{"formula": "Ru(0001), with a quarter layer of O in hcp hollows (2×2)", "case": "band of the C-H stretch of CH2 bonded to C and two Ru (the lower in wavenumber of 2 such; one mode per cell) at the reacting site after the step ZnEt2 → ZnEt* + Et*, 1.0 nm² cell", "xc": "GGA-PBEsol", "remark": "not checked against measurements; the product may have lower forms", "absolute IR intensity A per cell (E-field perpendicular to the surface) [km/mol]": 1.8}
{"formula": "clean Ge(001)-2×1", "case": "reaction SiHCl3(g) → SiCl3* + H* (dissociative adsorption; SiCl3 goes to the Sn atom and H to the Ge atom) at neighbouring atoms of two dimers in one row (bare Ge and bare Sn), 2.56 nm² cell", "xc": "rev-vdW-DF2//r²SCAN+rVV10", "remark": "not checked against measurements", "adsorption energy prior to reaction, negative for binding [eV]": -0.37, "reaction energy ΔE, separated reactants → product [eV]": -0.82}
{"formula": "wurtzite GaN", "sg": "P63mc", "case": "Mn on Ga's site next to a vacancy of N, charge +2, spin 3/2, about Cs symmetry, nucleus: Ga with 4 N at 1.93 to 1.95 Å, 3.24 Å from the atom with the most spin, mean of 2 alike", "xc": "DD-PBE0 on HSE06 geometries", "remark": "may be spin-contaminated", "nuclear quadrupole coupling constant (NQCC) of gallium-69 [MHz]": -6.59, "∫(ρ↑ − ρ↓) dV over the atom's Voronoi cell [electrons]": 0.014}
{"formula": "gaseous Rh(SiClF2)Cl2", "xc": "ωB97M-V//ωB97X-D3(BJ)", "singlet–triplet splitting E(S) − E(T) [kJ mol⁻¹]": 0.8}
{"formula": "amorphous ZrSiO4", "case": "reaction Si-O + NH3 → Si-NH2 + H-O of one molecule with one Si-O bond, at one 1.68 Å bond picked for a low product, with the attacked Si bonded to 4 O, and the leaving O to 1 Si and 2 Zr at angles of 101° and 129° to the bond, at the transition state", "xc": "r²SCAN+rVV10", "remark": "a learned potential made the glass; other bonds change too", "ν_imag (rest of the glass frozen) [cm^-1]": 1127, "distance between the attacked Si and the leaving O [Å]": 1.89, "Si–N_mol distance at the attacked Si [Å]": 1.77, "internuclear distance r from the transferred H to the N of the attacking molecule [Å]": 1.51, "O···H distance (leaving atom to transferred atom) [Å]": 1.18}
{"formula": "hydroxylated hexagonal La2O3(0001) (rearranged, surface OH) with 5.0 HCl/nm² adsorbed", "case": "1.20 nm² surface cell", "xc": "r²SCAN+rVV10", "remark": "a rebuilt layer, which a real surface needn't reach", "highest occupied energy level in the top half of the slab with respect to vacuum [eV]": -6.13, "conduction band minimum of the slab's upper half relative to vacuum [eV]": -1.50}
{"formula": "(101) surface of α-cristobalite SiO2 with a single-silanol density of 4.9 nm⁻²", "case": "O atom (in C3H8O3V; bonded to V; accepting an H bond from O) of the adsorbed product of the step O-VO(OiPr)2* + H2O → O-VO(OH)(OiPr)* + iPrOH (earlier: VO(OiPr)3 binds at O-H and loses OiPr as iPrOH), coverage = 0.61/nm2", "xc": "PBEsol ΔSCF on r²SCAN+rVV10 geometries", "remark": "its lab check passed, but had no case like this; the product may have lower forms", "O 1s core ionization energy (relative to the vacuum level of the surface with no adsorbate, calibrated using one experimental peak) [eV]": 537.00, "binding energy offset of the oxygen 1s photoemission peak from the substrate's own peak [eV]": -0.94}
{"formula": "La2Si2O7 in the amorphous state", "case": "reaction La-O + NH3 → La-NH2 + H-O of one molecule with one La-O bond, at one 2.16 Å bond selected for low transition-state and product energies, attacked La coordinated by 6 O, leaving O by 3 La, La–O–La angles of 127° and 138° to the breaking bond", "xc": "rev-vdW-DF2 on r²SCAN+rVV10 geometries", "remark": "not checked against measurements; a learned potential made the glass; the search is unsure in glasses with a metal", "encounter complex energy relative to the infinitely separated molecule and glass [eV]": -1.00}
{"formula": "Cu", "sg": "Fm-3m, no. 225", "case": "cleavage along a (111) plane doped with Mn at Cu sites, Mn areal density 18.09 nm⁻², i.e. 1 per 2D primitive cell, uncharged cell, interlayer spacing 2.06 Å at the cut", "xc": "RPBE on rescaled r²SCAN geometries", "remark": "not checked against measurements", "W_sep(with Mn) − W_sep(pure) per Mn atom for rigid cleavage [eV]": 0.22, "σ_max of the rigid traction–separation curve (estimated at the r²SCAN peak position) [GPa]": 20.7, "relative change in cohesive strength vs. the pure crystal (estimated at the r2SCAN peak-stress separation) [%]": 19.3}
{"formula": "bare monoclinic ZrO2(-111)", "case": "Cl atom (bonded to 3 Zr of the surface) of the adsorbed product of the step SiCl3* → SiCl2* + Cl* (earlier: Si2Cl6 dissociates at its bond to SiCl3; SiCl3 = trichlorosilyl), coverage 0.75 per nm²", "xc": "r²SCAN ΔSCF on r²SCAN+rVV10 geometries", "remark": "not checked against measurements; the product may have lower forms", "Cl 2p3/2 binding energy minus that of Cl bonded to Si in gaseous Si2Cl6 [eV]": -2.22, "Cl 2p3/2 binding-energy shift excluding final-state relaxation, relative to Cl bound to Si in gaseous Si2Cl6 [eV]": -0.68, "final-state component ΔE_final of the Cl 2p3/2 shift from Cl bonded to Si in Si2Cl6 gas [eV]": -1.54}
{"formula": "dimerized diamond(100)-(2×1) surface with a full monolayer of F, one per dimer atom", "case": "etch step H(g) → H (on its neighbour C), with the surface's C-C parted (the first reaction of H• near the C-C back bond of (*C)2(*CF)CF), 1.01 nm² surface cell", "xc": "transition-state theory on rev-vdW-DF2//r²SCAN+rVV10", "remark": "r2SCAN+rVV10 missed its lab check on barriers; a higher saddle may lie on the way; another bond may react more easily; semilocal DFT tends to lower or remove radicals' barriers", "log10 of the rate of passing over the activation barrier in s⁻¹ per available site, gas reactant at 1 Torr, 25 °C": -19.3, "log10 of the rate of passing over the activation barrier in s⁻¹ per available site, gas reactant at 1 Torr, 250 °C": -9.0, "log10 of the rate of passing over the activation barrier in s⁻¹ per available site, gas reactant at 1 Torr, 600 °C": -3.6}
{"formula": "1,5-cyclooctadiene* → cyclo[CH2CH2CHCHCH2CHCHCH]* + H* over Rh(100)", "case": "cod: 1,5-cyclooctadiene", "xc": "harmonic transition-state theory on optB88-vdW//rev-vdW-DF2", "remark": "the same calculation in rev-vdW-DF2 missed its lab check on barriers", "log10 of the rate constant of the forward reaction in s⁻¹ at 200 °C": 11.4, "log10 of the rate constant of the forward reaction in s⁻¹ at 300 °C": 11.6, "log10 of the rate constant of the forward reaction in s⁻¹ at 400 °C": 11.8, "log10(k_rev/s⁻¹) at 300 °C, per site at unit coverages": 6.4, "common logarithm of the reaction probability per molecule striking the surface from the gas at 300 °C": 0.0}
{"formula": "4H-SiC", "case": "O_i-Ti_Si complex, ground-state structure at each charge state q", "xc": "DD-r²SCAN", "remark": "not checked against measurements", "(+1/0) donor level above the valence band [eV]": 0.30, "pressure coefficient of the energy separation from the VBM up to the (+1/0) level [meV/GPa]": 5, "pressure coefficient of EC − ε(+1/0) [meV/GPa]": -2}
{"formula": "As vacancy near the Al2O3/In0.5Ga0.5As(001) interface with As termination", "case": "9.7 Å into the In0.5Ga0.5As from interface 1, the upper As-terminated (001) face of In0.5Ga0.5As against Al2O3, at a site bonded to 2 Ga + 2 In, Fermi level at the VBM of In0.5Ga0.5As, against grey As", "xc": "r²SCAN", "remark": "one site in one model; not checked against measurements", "defect formation energy in charge state +3 [eV]": 3.35, "defect formation energy in charge state +1 [eV]": 2.31, "defect formation energy in charge state 0 [eV]": 2.80, "defect formation energy in charge state -2 [eV]": 4.06}
{"formula": "β-Ga2O3", "case": "S_O-Li_Ga complex, charge -2, on the O site with 3 Ga at 1.84 to 1.94 Å and the Ga site with 4 O at 1.84 to 1.87 Å, atom: Ga with 5 O at 1.95 to 2.13 Å and 1 S at 2.24 Å, 2.2 Å from the defect", "xc": "r²SCAN", "QTAIM atomic charge of Ga in the ground state [e]": 1.85, "defect-induced change in the Bader charge on gallium [e]": -0.15}
{"formula": "a-In-Zn-O (cation ratio In:Zn = 1:1)", "case": "Zn atom (bonded to 4 O; 2.22 Å from the defect) at an O vacancy (charge +2; the missing O was bonded to 2 In and 2 Zn; nearest metals Zn at 2.1 Å, Zn at 2.2 Å, In at 2.3 Å, In at 2.8 Å and In at 3.3 Å)", "xc": "LAK on r²SCAN geometries", "remark": "such values missed their lab check; a learned potential made the glass; the sign means little, as η is near 1", "⁶⁷Zn NMR quadrupolar coupling parameter C_Q [MHz]": 28.8}
{"formula": "amorphous Ga-Zn oxide (Ga:Zn = 5:1)", "case": "O atom (bonded to 2 Ga and 1 Zn; 2.48 Å from the defect) at interstitial H (charge -1; as H on metal; nearest metals Ga at 1.6 Å, Ga at 2.1 Å, Ga at 2.5 Å, Ga at 3.0 Å and Ga at 3.7 Å)", "xc": "HSE06 on r²SCAN geometries", "remark": "such values missed their lab check; a learned potential made the glass; usually not the lowest form at this charge; includes a lasting rearrangement of the glass", "NQCC C_Q for ¹⁷O [MHz]": 5.32}
{"formula": "gaseous NHF2", "case": "name: difluoroamine", "xc": "binary-encounter-Bethe (BEB) theory on Hartree-Fock orbitals with an ωB97M-V threshold", "remark": "this method missed its lab check", "peak value of the total electron ionisation cross-section Q_ion [Å²]": 4.02}
{"formula": "monoclinic HfO2", "sg": "P21/c", "case": "interstitial As, charge +3, no free-carrier scattering, 1e20 defects/cm³", "xc": "r²SCAN + T-matrix and Boltzmann transport", "remark": "this method missed its lab check on dopants that give free carriers; the defect's scattering is probably a little low; the host's anharmonic force constants fit less well than usual", "⟨τph-def⁻¹⟩ at 1.5 THz [ns⁻¹]": 7.4, "⟨τph-def⁻¹⟩ at 2 THz [ns⁻¹]": 29, "⟨τph-def⁻¹⟩ at 3 THz [ns⁻¹]": 130, "⟨τph-def⁻¹⟩ at 4 THz [ns⁻¹]": 150, "⟨τph-def⁻¹⟩ at 6 THz [ns⁻¹]": 160, "⟨τph-def⁻¹⟩ at 8 THz [ns⁻¹]": 190}
{"formula": "solution-phase equilibrium [Sc(C5H7O2)(H2O)5]²⁺ ⇌ [Sc(C5H7O2)(OH)(H2O)3]⁺ + H⁺ + H2O (solvent: water)", "case": "ligand, in any protonation state: acetylacetonate", "xc": "PBE0-D3(BJ)/SMD//B3LYP-D4 with 12 explicit outer waters", "remark": "the same calculation in ωB97M-V/SMD missed its lab check; the method's mean absolute error on like measurements is 2.2 log units", "pK_a at 25 °C": -1.2}
{"formula": "AlN", "case": "Si_Al-Li_Al complex, charge -1, atom: N with 1 Si at 1.70 Å, 2 Al at 1.86 to 1.87 Å and 1 Li at 2.10 Å, 1.7 Å from the defect", "xc": "HSE06 ΔSCF on r²SCAN geometries", "remark": "such values missed their lab check", "N 1s XPS chemical shift relative to the defect-free host [eV]": -0.74}
{"formula": "cubic ZnS (F-43m) with Al on 6.25% of the Zn sites (1.6×10²¹ cm⁻³)", "case": "periodic array of neutral dopants, at the undoped r2SCAN lattice, no spin-orbit coupling", "xc": "LAK on r²SCAN geometries", "remark": "the same calculation in HSE06 missed its lab check", "BM shift (undoped host, RBA, same electron density n) [eV]": 1.226, "optical effective mass of the undoped host in the rigid-band approximation at the same electron concentration [m₀]": 0.516, "unscreened plasmon energy of the undoped host at matched electron density in the rigid-band approximation (RBA) [eV]": 2.07}
{"formula": "a-In-Zn-O (cation ratio In:Zn = 1:3)", "case": "Zn atom (bonded to 4 O; 3.32 Å from the defect) at interstitial H (charge +1; as a hydroxyl; nearest metals Zn at 2.4 Å, Zn at 2.5 Å, Zn at 2.7 Å, In at 2.8 Å and Zn at 3.0 Å)", "xc": "LAK on r²SCAN geometries", "remark": "such values missed their lab check; a learned potential made the glass", "⁶⁷Zn NMR quadrupolar coupling parameter C_Q [MHz]": -11.8}
{"formula": "regular Si-Si bond with added NH near the interface of Si4O5N2 on Si(001)", "case": "at a depth of 0.1 Å in amorphous Si4O5N2 from interface 2", "xc": "TASK", "remark": "one site in one model; shallow levels aren't counted; a lower structure may be missing; the passivant doesn't stay bonded at the defect; the defect moves or rebonds away from this site", "stable charge state throughout the Si band gap [e]": 0.00}
{"formula": "rutile TiO2", "sg": "P42/mnm", "case": "W on Ti's site, charge 0, spin 1, about Cs symmetry, nucleus: O with 1 W at 1.94 Å and 2 Ti at 1.96 to 2.06 Å, 2.06 Å from the atom with the most spin", "xc": "HSE06", "oxygen-17 hyperfine interaction tensor eigenvalue closest to zero [MHz]": -0.21, "¹⁷O HFC principal value Aii (second largest in magnitude) [MHz]": 4.33, "¹⁷O HFC principal value Aii (greatest in magnitude) [MHz]": 5.15, "core contribution to the ¹⁷O Fermi contact term [MHz]": -0.96}
{"formula": "β-ZrF4(100) with one added ZrF4 unit", "case": "reaction Zr* + 4 F* + CF3COOH(g) → ZrF3(CF3COO)(g) + HF(g) at the added Zr atom (originally bonded to 6 F), 1.54 nm² surface cell", "xc": "HSE06-D3(BJ)//r²SCAN+rVV10", "remark": "r2SCAN+rVV10 missed its lab check on which materials etch", "overall reaction energy, normalized per atom removed [eV]": 1.91}
{"formula": "adsorbate-free Ir(111)", "case": "band of the antisymmetric C-H stretch of CH3 bonded to Ga (4 modes per cell) at the reacting site after the step GaMe3 → GaMe2* + Me*, cell area 1.0 nm²", "xc": "r²SCAN+rVV10", "remark": "such values missed their lab check in r2SCAN+rVV10; the product may have lower forms", "intensity-weighted mean harmonic frequency [cm^-1]": 3113, "anharmonic wavenumber estimated from a Morse potential [cm^-1]": 2982, "harmonic wavenumber after deuteration (H → D) [cm^-1]": 2305}
{"formula": "amorphous In-Zn oxide (In:Zn = 2:1)", "case": "In atom (bonded to 6 O; to 5 O without the defect; 3.70 Å from the defect) at an O vacancy (charge +2; the missing O was bonded to 4 In and 1 Zn; nearest metals Zn at 2.3 Å, In at 2.4 Å, In at 2.4 Å, In at 2.5 Å and In at 2.8 Å)", "xc": "HSE06 on r²SCAN geometries", "remark": "such values missed their lab check, which had only other elements; a learned potential made the glass; includes a lasting rearrangement of the glass", "quadrupole coupling constant C_Q of ¹¹⁵In [MHz]": 175}
{"formula": "otherwise clean InAs(001)-β2(2×4) surface", "case": "reaction H* + H* → H2(g) (recombinative desorption) at a threefold atom at the trench's edge and the dimer atom that it bears (In-H and As-H), 2.96 nm² surface cell", "xc": "r²SCAN+rVV10", "d(H–H) at the TS (bond formed) [Å]": 1.20, "transition-state interatomic distance of the In–H bond broken in the reaction [Å]": 1.90, "transition-state interatomic distance of the As–H bond broken in the reaction [Å]": 1.75, "lower bound on the imaginary mode frequency at the first-order saddle point [cm^-1]": 1319}
{"formula": "a-In-Zn-O (cation ratio In:Zn = 1:2)", "case": "O atom (bonded to 2 In and 2 Zn; 3.37 Å from the defect) at interstitial H (charge +1; as a hydroxyl; nearest metals Zn at 2.5 Å, In at 2.6 Å, Zn at 2.6 Å, Zn at 2.6 Å and In at 3.0 Å)", "xc": "r²SCAN", "remark": "not checked against measurements; a learned potential made the glass; includes a lasting rearrangement of the glass; without the cell's charged background, about 0.2 eV higher per unit of positive charge; with the core hole its sign may differ", "initial-state O 1s core-level shift (CLS) from the mean O binding energy in the defect-free film [eV]": 0.07, "initial-state O 1s core-level shift (CLS) from the same atom's binding energy in the pristine structure [eV]": 0.11}
{"formula": "Al(N(CH3)2)2(iPr-amd) adsorbed on Al-terminated NiAl(100)", "case": "iPr-amd: N,N'-diisopropylacetamidinate", "xc": "optB88-vdW//rev-vdW-DF2", "remark": "the same calculation in rev-vdW-DF2 missed its lab check", "adsorbate binding energy (negative = attractive) [eV]": -3.15, "E_f (vs. Al(s), CH4(g), NH3(g), H2(g)) [eV]": 5.18}
{"formula": "gaseous GeEt2", "case": "name: diethylgermanium", "xc": "binary-encounter-Bethe (BEB) theory on G0W0 levels//ωB97X-D3(BJ)", "remark": "not checked against measurements", "electron energy at the peak of the ionisation cross section [eV]": 66}